Crystal, Space group, Method, Remark, Result
(NH4)2Mn(H2P2O7)2·2H2O, P-1, r2SCAN+U+rVV10, -, volume magnetization μ0M 0.16 T
Y2Al3Si4, Cmce, r²SCAN, -, density of states at the Fermi energy 0.27 per eV per atom
NiBiSb, Pmn21, r²SCAN, -, unscreened Drude plasma energy 5.17 eV; lowest principal unscreened plasma frequency 4.61 eV; lowest bulk plasmon energy 16.47 eV; −ε1/ε2 at 633 nm 0.19; solar absorptivity of the opaque material 35 %; VLT (10 nm film) 14 %
zirconium tungstate, P-3m1, r2SCAN+rVV10, elastically unstable, 11 component of the elastic stiffness tensor in Voigt notation 103 GPa; 12 component of the elastic stiffness tensor in Voigt notation 108 GPa; 13 component of the elastic stiffness tensor in Voigt notation 34.4 GPa; 33 component of the elastic stiffness tensor in Voigt notation 10.8 GPa; 44 component of the elastic stiffness tensor in Voigt notation 7.8 GPa; 14 component of the elastic stiffness tensor in Voigt notation 22.2 GPa
C30H24CdN4O8, P-1, r2SCAN+rVV10, -, 11 component of the elastic stiffness tensor in Voigt notation 37.9 GPa; 12 component of the elastic stiffness tensor in Voigt notation 16.0 GPa; 13 component of the elastic stiffness tensor in Voigt notation 23.8 GPa; 22 component of the elastic stiffness tensor in Voigt notation 16.5 GPa; 23 component of the elastic stiffness tensor in Voigt notation 15.8 GPa; 33 component of the elastic stiffness tensor in Voigt notation 38.6 GPa
BaCaTe2, R3m, r2SCAN+rVV10, -, valence-band separation Ev1 − Ev2 0.24 eV
Ca2ScHfSb4, P2/m, r2SCAN+rVV10, -, "plasma energy ħω_p 2.98 eV; root mean square (RMS) electron velocity on the Fermi surface 6.11 ×10⁵ m/s; λ × ρ0 35.5 ×10⁻¹⁶ Ω m²; ωp,min 2.26 eV; largest intraband plasma frequency 3.30 eV; ρ0λ along the best axis 28.6 ×10⁻¹⁶ Ω m²"
Na2BaVSe4, I-42m, r2SCAN+rVV10, -, "plasma energy ħω_p 0.65 eV; root mean square (RMS) electron velocity on the Fermi surface 1.49 ×10⁵ m/s; λ × ρ0 182 ×10⁻¹⁶ Ω m²; ωp,min 0.59 eV; largest intraband plasma frequency 0.75 eV; ρ0λ along the best axis 136 ×10⁻¹⁶ Ω m²"